Simulation summary

Calculations on 15R-silicon carbide (uniaxial strain ∥ [11-20]: +1.6%, transverse dimensions constant) with r²SCAN yield an E(ε) − E(0) of 4.201 meV per atom and a uniaxial normal stress (compression negative) of 8.025 GPa. With HSE06, we obtain for ScGe2BiSe5 [P3m1] a DOS within ~0.2 eV of E_F of 0.166 states/eV per atom. With LDA, we obtain for B2 NiMn [Pm-3m] (ε_[110] = -0.8%, uniaxial) a net spin moment of 2.15 μB per atom. With HISS+SOC, we obtain for triclinic CsRb5Au2C8N8 [P1] (remark: doubtful: the cell isn't fully relaxed) an energy relative to the composition-weighted average of Cs3AuC4N4 and Rb3AuC4N4 in their R3c forms of 1.127 meV per atom. Calculations on tetragonal MgScTi [I4mm] with r²SCAN yield a ΔE_f of 0.04 eV atom⁻¹. Calculations on VZrSnSe6 [R3] with rVV10 yield a ΔE_f of -0.68 eV atom⁻¹. Calculations on orthorhombic NbPtSi [Pnma] with r²SCAN yield a Debye temperature (elastic) of 381.1 K. Calculations on CsK3Cl4 [Cmmm] (+4.5% biaxial strain in the (010) plane, other dimensions held) with HSE06+BSE yield a binding energy of the lowest Q = 0 exciton of 1.228 eV, an E_X (lowest bright state) of 4.707 eV and a real part of the complex refractive index at 589 nm with excitonic effects of 1.676. With WC, we obtain for Ti3NiPd2Ge3 [Amm2] a calculated bandgap of 0.00 eV. Calculations on tetragonal Ga2AlAsSb2 [I-4m2] with LDA yield a bulk modulus K of 70 GPa. Calculations on tetragonal Zr2GaSb3 [P-4m2] ([100], [001] shear strain component = +1.2%) with SevenNet-0 (machine-learned potential) yield a lowest optical phonon frequency at Γ (imaginary shown as negative) of 41.74 cm^-1. Calculations on Li3NbO4 [I4/mmm] (+1.5% biaxial strain in the (110) plane, other dimensions held) with LDA yield a calculated bandgap of 1.11 eV. Calculations on Sr2PtPd3 [R-3m] (+1.6% biaxial strain in the (10-10) plane) with HSE06 yield a calculated bandgap of 0.00 eV. With r²SCAN+D3(BJ), we obtain for monoclinic ZnAsS3 [C2/m] a crystal density of 3.801 g/cm3, an average nearest-neighbor distance ⟨d_NN⟩ of 2.236 angstrom, a cell length a of 6.065 angstrom, a lattice parameter b of 10.52 angstrom, a c of 6.793 angstrom and a lattice parameter β (conventional cell) of 107.5 deg. With HSE06, we obtain for orthorhombic InAl4As3Bi2 [Imm2] (with the lattice vectors of InAl4As3Sb2) a calculated direct gap E_g,dir of 0.954 eV. With HSE06, we obtain for orthorhombic MgLu2O4 [Imma] a ΔE_f of -3.31 eV atom⁻¹.